Simulation summary

SrMgZn2F8 in Cmmm; r2SCAN meta-GGA; r²SCAN energy gap without spin-orbit interaction 5.53 eV
copper thiophosphate in Pmn2_1; HSE06 hybrid DFT; calculated smallest direct gap 2.35 eV; bandgap calculated with spin–orbit coupling (SOC) 2.23 eV
Mo3Sr4O10 in Immm; r²SCAN+U; C11 388 GPa; C12 70.1 GPa; C13 89.5 GPa; C22 286 GPa; C23 101 GPa; C33 272 GPa
La2Y3Ni2 in C2/m; r2SCAN meta-GGA; number of electrons in occupied 3d states per Ni atom 8.8; occupied Ni 3d band centre relative to EF -2.06 eV
PaCdBa2S5 in Cmc2_1; r²SCAN+rVV10; magnetization M 0.0 μB per atom
SnFe2P in Pmmn; r2SCAN meta-GGA; magnetization M 0.0 μB per atom
FeZnSb6 in C2/m; r²SCAN+rVV10; Fe 3d contribution to N(EF) in states per eV per Fe atom 1.21; Zn 3d contribution to N(EF) in states per eV per Zn atom 0.037; Sb 5s contribution to N(EF) in states per eV per Sb atom 0.038; Sb 5p contribution to N(EF) in states per eV per Sb atom 0.37
Y6SnTe5 in C2/m; r²SCAN+rVV10; ε′(633 nm) 5.0; imaginary part of the dielectric function at 633 nm 5.0
C4H5N3I2 in P-1; r²SCAN+rVV10; C11 51.8 GPa; C12 8.1 GPa; C13 3.2 GPa; C22 25.9 GPa; C23 4.1 GPa; C33 17.0 GPa
Co3SbP4O16 in Pm; r²SCAN+U; E_above_hull 78 meV per atom; density 4.09 g cm⁻³; heat of formation with spin-orbit effects included -1.983 eV per atom
Ba3Ga4O9 in P-1; r²SCAN shifted to the HSE06 gap; direct absorption onset at α = 1 μm⁻¹ 4.94 eV; calculated excess of the optical onset over the energy gap 0.26 eV; direct absorption onset at α = 10 μm⁻¹ 5.67 eV; α at 589 nm (direct transitions only) 0.00 per μm; ideal PCE at 0.5 μm absorber thickness (direct transitions only) 0.0 %
Ti4CoIn3 in P4/mmm; r2SCAN meta-GGA; plasma frequency 2.60 eV; root-mean-square Fermi velocity 2.42 ×10⁵ m/s; product of resistivity and mean free path 19.6 ×10⁻¹⁶ Ω m²; minimum plasma frequency 1.74 eV; ωp,max 2.93 eV; resistivity–mean free path product along the best axis 16.0 ×10⁻¹⁶ Ω m²
Ir19Y5P12 in P-62m; r2SCAN meta-GGA; density of states at the Fermi energy including spin-orbit interaction 0.35 per eV per atom; cohesion energy calculated with SO coupling 5.93 eV per atom
PtNiHf in P4/nmm; r2SCAN meta-GGA; ε′(633 nm) 1.3; imaginary part of the dielectric function at 633 nm 38
Cu2VHfGe4 in P4mm; r2SCAN meta-GGA; product of resistivity and electron mean free path along the least favourable axis 63.3 ×10⁻¹⁶ Ω m²; spin polarization of the current -6 %
Nb2MoB2 in P4/mbm; r2SCAN meta-GGA; Fermi-level density of states 0.26 per eV per atom
Ga3CoY in Pm-3m; r2SCAN meta-GGA; nearest-neighbour Co–Ga distance 2.61 angstrom; nearest-neighbour Y–Ga distance 2.91 angstrom
Mg3Zr in P4/mmm; r2SCAN meta-GGA; plasma frequency 3.70 eV; root-mean-square Fermi velocity 4.66 ×10⁵ m/s; product of resistivity and mean free path 19.3 ×10⁻¹⁶ Ω m²; minimum plasma frequency 2.31 eV; ωp,max 4.23 eV; resistivity–mean free path product along the best axis 15.0 ×10⁻¹⁶ Ω m²
PaLi2GeSe4 in P2/m; r2SCAN meta-GGA; density of states at the Fermi energy including spin-orbit interaction 0.22 per eV per atom
Sn2CaO3 in Pnma; r²SCAN+rVV10; K/μ 1.69; compressional wave velocity 3.40 km s⁻¹; shear sound velocity 1.96 km s⁻¹; average sound velocity 2.17 km s⁻¹; Debye temp. 247 K; minimum lattice thermal conductivity 0.59 W/mK
PtTiHf2N in P4/mmm; r2SCAN meta-GGA; bandgap calculated with spin–orbit coupling (SOC) 0.00 eV
Pd4Sc3Si4 in Immm; r2SCAN meta-GGA; C_abs/V of a small sphere in water (400–700 nm) 14 μm²/μm³; C_abs/V of a small sphere in water (700–1350 nm) 4.6 μm²/μm³
CuRh4Sc5 in P4/mmm; r2SCAN meta-GGA; unscreened free-carrier plasma energy ħω_p 4.49 eV; minimum unscreened ħω_p over polarizations 4.37 eV; lowest plasmon energy 11.47 eV; plasmonic figure of merit −ε′/ε″ at 633 nm 0.72; solar-weighted absorptance of an optically thick sample 40 %; luminous transmittance T_lum for a 10 nm thin film 48 %
NbTa6 in R-3; r2SCAN meta-GGA; volume per atom 18 Å³/atom